Li4RhO4 (I4/m)
functional: BEEF-vdW
ΔHf: -1.60 eV/atom

SnSSe (Pm)
functional: r2SCAN+D3(BJ)
ΔHf: -0.50 eV/atom

Na2NiS2 (Ibam)
functional: PBEsol
remark: not the ground state
ΔHf: -0.75 eV/atom

Ba2Sc2P2O (I4/mmm)
functional: BLYP
ΔHf: -1.83 eV/atom

Rb2AgCrI6 (P-3m1)
functional: PBEsol
ΔHf: -0.95 eV/atom

Ba4BiO6 (R-3c)
functional: MS-PBEl
remark: doubtful: it includes the strain energy of another functional's geometry
ΔHf: -2.16 eV/atom

Rb2SrCdBi2 (P-4m2)
functional: vdW-DF3-opt2
ΔHf: -0.58 eV/atom

IrCu2Te6 (P-31m)
functional: SevenNet-0 (machine-learned potential)
ΔHf: -0.15 eV/atom